First-principles data

orthorhombic Mn2HF3 (Amm2) by r²SCAN+U => calculated energy band gap 3.15 eV